Calculated properties

NiPdSi(010) (Amm2), 5.6 Å thick layer / PBEsol / average DOS within approximately ±0.2 eV of the Fermi level: 0.407 states/eV per atom
NbZrS2Te2 (P2/m) / r2SCAN+rVV10 / average DOS within approximately ±0.2 eV of the Fermi level: 0.517 states/eV per atom
Al2NiCo(110) (P4/mmm), 4.1 Å thick layer / PBEsol / average DOS within approximately ±0.2 eV of the Fermi level: 0.797 states/eV per atom / largest on-site spin moment: 0.000 Bohr magnetons
B2 AlNi(110) (Pm-3m), 6.1 Å thick layer / PBEsol / average DOS within approximately ±0.2 eV of the Fermi level: 0.554 states/eV per atom
TiHfCSi(010) (Pmc21), 4.8 Å thick layer / PBE / average DOS within approximately ±0.2 eV of the Fermi level: 0.857 states/eV per atom
ε-FeSi-type NiSi(001), 11.3 Å thick layer / r2SCAN / average DOS within approximately ±0.2 eV of the Fermi level: 0.313 states/eV per atom
Mo4W (C2/m) / BLYP / average DOS within approximately ±0.2 eV of the Fermi level: 0.648 states/eV per atom
Bi2Ca(001) (Cmcm), 9.1 Å thick layer / r2SCAN (remark: doubtful) / average DOS within approximately ±0.2 eV of the Fermi level: 0.486 states/eV per atom
Nb2TaC3(010) (Immm), 8.9 Å thick layer / WC (remark: doubtful) / average DOS within approximately ±0.2 eV of the Fermi level: 0.305 states/eV per atom
CoSbO4(100) (I-4m2), 7.8 Å thick layer / PBE / average DOS within approximately ±0.2 eV of the Fermi level: 0.394 states/eV per atom / spin polarization near the Fermi level: -57.35 % / largest on-site spin moment: 1.756 Bohr magnetons
CuAl(11-20) (R-3m), 9.6 Å thick layer / PBEsol / average DOS within approximately ±0.2 eV of the Fermi level: 0.375 states/eV per atom
GaIn2AsSb2(010) (Imm2), 11.4 Å thick layer / PBEsol (remark: doubtful) / average DOS within approximately ±0.2 eV of the Fermi level: 0.447 states/eV per atom
MoVN2 (P-3m1) / LDA / average DOS within approximately ±0.2 eV of the Fermi level: 0.487 states/eV per atom / avg. Fermi velocity vF: 4.817 10⁵ m/s
Al5Mo(10-10) (P6322), 12.7 Å thick layer / PBEsol / average DOS within approximately ±0.2 eV of the Fermi level: 0.343 states/eV per atom
Ag2Sc(100) (I4/mmm), 5.4 Å thick layer / PBE / average DOS within approximately ±0.2 eV of the Fermi level: 1.119 states/eV per atom
PtSeTe(11-20) (P3m1), 9.8 Å thick layer / PBE / average DOS within approximately ±0.2 eV of the Fermi level: 0.398 states/eV per atom
NiPtGeSi(010) (Pmc21), 18.0 Å thick layer / PBEsol / average DOS within approximately ±0.2 eV of the Fermi level: 0.408 states/eV per atom
AlNi2As(100) (Pmn21), 7.0 Å thick layer / PBEsol / average DOS within approximately ±0.2 eV of the Fermi level: 0.521 states/eV per atom
In(0001) (P63/mmc), 19.4 Å thick layer / PBE / average DOS within approximately ±0.2 eV of the Fermi level: 0.534 states/eV per atom
FeMnGe4(100) (I422), 8.9 Å thick layer / PBE / average DOS within approximately ±0.2 eV of the Fermi level: 0.717 states/eV per atom / spin polarization near the Fermi level: -22.45 % / largest on-site spin moment: 2.638 Bohr magnetons
LuNi2B2C (I4/mmm), (100) surface, 5.2 Å film / PBE / average DOS within approximately ±0.2 eV of the Fermi level: 0.575 states/eV per atom
MoTa(010) (Cmmm), 7.0 Å thick layer / PBE / average DOS within approximately ±0.2 eV of the Fermi level: 1.031 states/eV per atom
Hf2NiCu (Amm2) / optB88-vdW / average DOS within approximately ±0.2 eV of the Fermi level: 0.963 states/eV per atom / avg. Fermi velocity vF: 2.221 10⁵ m/s
gamma-CuTi (P4/nmm) / PBE / average DOS within approximately ±0.2 eV of the Fermi level: 0.625 states/eV per atom / avg. Fermi velocity vF: 3.770 10⁵ m/s
rock-salt BiY(001), 9.4 Å thick layer / PBEsol / average DOS within approximately ±0.2 eV of the Fermi level: 0.148 states/eV per atom
WC-type VN (P-6m2) / PBE (remark: doubtful) / average DOS within approximately ±0.2 eV of the Fermi level: 0.157 states/eV per atom
BiMn(10-10) (P63/mmc), 7.3 Å thick layer / r2SCAN / average DOS within approximately ±0.2 eV of the Fermi level: 0.358 states/eV per atom / largest on-site spin moment: 3.883 Bohr magnetons
monoclinic CoGe(100), 17.0 Å thick layer / PBEsol / average DOS within approximately ±0.2 eV of the Fermi level: 0.676 states/eV per atom
TiZrN2(110) (P4/mmm), 6.6 Å thick layer / PBEsol / average DOS within approximately ±0.2 eV of the Fermi level: 0.425 states/eV per atom
Ta, (001) thin film, roughly 10 Å in thickness, outermost Ta sites occupied by W / optB86b-vdW / average DOS within approximately ±0.2 eV of the Fermi level: 1.447 states/eV per atom
B2 PdCu (Pm-3m), (110) surface, 12.8 Å film / WC (remark: doubtful) / average DOS within approximately ±0.2 eV of the Fermi level: 0.752 states/eV per atom
LiBi (P4/mmm), (110) surface, 14.1 Å film / AM05 / average DOS within approximately ±0.2 eV of the Fermi level: 0.458 states/eV per atom